First-principles data

Crystal; System; Method; Remark; Result
the aqueous cleavage of the Si-O bond of Si(OSiH3)2(OH)-OH (a cluster model of SiO2) by HF with H3O⁺; 3 further explicit waters, etchant at 1 mol/L, its parts already together, associative path; r2SCAN-D4/SMD//B3LYP-D4; "this method missed its lab check; the change with temperature is unreliable"; common logarithm of the transition-state theory (TST) rate per bond per second with 1 molar pre-associated etchant at 80 °C 1.5
cleavage of the Si–O bond by aqueous F⁻ in the Si(OH)3-OSiH3 cluster model of SiO2; no further explicit waters, etchant at 1 mol/L, associative path; DLPNO-CCSD(T)/CBS//B3LYP-D4 plus ωB97M-V/SMD solvation; "this method missed its lab check; the change with temperature is unreliable; with so few waters the separated reactants lie too high, so the etchant seems too reactive"; decadic logarithm of the Eyring–Polanyi rate per bond in s⁻¹ at 80 °C with etchant at 1 mol dm⁻³ 6.6
aqueous-phase silicon–nitrogen bond scission by HF in silicon oxynitride modeled as the Si(NHSiH3)(OSiH3)(OH)-NHSiH3 cluster; microsolvated by 3 extra waters, 1 mol/L etchant, associative route; PBE0-D3(BJ)/SMD//B3LYP-D4; "this method missed its lab check; the change with temperature is unreliable; ωB97M-V's Si-N barriers are far below those from measured etch rates"; decadic logarithm of the Eyring–Polanyi rate per bond in s⁻¹ at 80 °C with etchant at 1 mol dm⁻³ 3.3
aq. HO2⁻ oxidation of GeH(GeH3)2-SiH3 (Ge-Si bond, cluster model for SiGe); with 3 extra water molecules treated explicitly, 1 mol L⁻¹ etchant, oxidation via a multistep mechanism; LC-ωPBE-D3(BJ)/SMD//B3LYP-D4; "this method missed its lab check; the change with temperature is unreliable; ωB97M-V's barriers for Ge and SiGe are far above those from measured etch rates"; decadic logarithm of the Eyring–Polanyi rate per bond in s⁻¹ at 80 °C with etchant at 1 mol dm⁻³ -2.0
Si–N bond rupture upon HF attack on the silicon nitride model compound Si(NH2)(OH)2-N(SiH3)2 in aqueous media; microsolvated by 3 extra waters, 1 mol/L etchant, associative route; r2SCAN-D4/SMD//B3LYP-D4; "this method missed its lab check; the change with temperature is unreliable; probably overstates the barrier, as another protonated group would leave first; a lower path may exist; ωB97M-V's Si-N barriers are far below those from measured etch rates"; decadic logarithm of the Eyring–Polanyi rate per bond in s⁻¹ at 80 °C with etchant at 1 mol dm⁻³ 3.5
Ga–O bond rupture by aqueous HCl attack on gallium silicate modeled as the [Ga(OH)3–OSi(OH)3]⁻ cluster; with 3 extra waters treated explicitly, 1 mol L⁻¹ preassembled etchant, metal first coordinates the incoming group; ωB97M-V/C-PCM//B3LYP-D4; "this method missed its lab check; the change with temperature is unreliable; the metal has fewer neighbors than in many solids, so may react far more easily than its film; the metal may hold too few waters; ωB97M-V's barriers on metals are below measured ones; forms with a further bridge, which can be much lower, were left out"; common logarithm of the transition-state theory (TST) rate per bond per second with 1 molar pre-associated etchant at 80 °C 7.0
wet-etch step in which aqueous H2F3⁻ breaks the Ge-Si bond of the SiGe cluster model GeH2(SiH3)-SiH3; 3 extra explicit H2O, [etchant] = 1 M, direct route, no adduct; PBE0-D3(BJ)/SMD//B3LYP-D4; "this method missed its lab check; the change with temperature is unreliable; ωB97M-V's barriers for Ge and SiGe are far above those from measured etch rates"; decadic logarithm of the Eyring–Polanyi rate per bond in s⁻¹ at 80 °C with etchant at 1 mol dm⁻³ -14.1
cleavage by HF in water of the Si–N bond of a corner SiF-NH unit in the silicon nitride cage cluster Si4(NH)6 with its remaining corners capped by H; microsolvated by 3 extra waters, 1 mol/L etchant, associative route; r2SCAN-D4/SMD//B3LYP-D4; "this method missed its lab check; the change with temperature is unreliable; ωB97M-V's Si-N barriers are far below those from measured etch rates"; decadic logarithm of the Eyring–Polanyi rate per bond in s⁻¹ at 80 °C with etchant at 1 mol dm⁻³ 7.0